Simulation summary

1. amorphous SiO<sub>2</sub> with 4.1 OH/nm², reaction [C5H13O2Si]* + Mo(cht)(CO)3 → [C5H13O2Si]Mo(cht)(CO)2* + CO (Mo(cht)(CO)3 = tricarbonyl(cycloheptatriene)molybdenum) at a full inhibitor layer of trimethoxy(propyl)silane (bound by Si(nPr)(OMe)3 + H* → SiC5H13O2* + CH4O; 2.8 per nm²), less one molecule per cell,, cell footprint 1.45 nm², gas pressure set to 10 Pa: transition-state theory on ωB97M-V//r2SCAN+rVV10 (remark: not checked against measurements; from a constrained structure, not a true saddle; one patch of a glass that a learned potential made; the constraint may raise the top; the slab has a lower form; with estimated vibrations) log10 of the rate constant of the reaction from the adsorbed state in s⁻¹ (250 °C) -6.0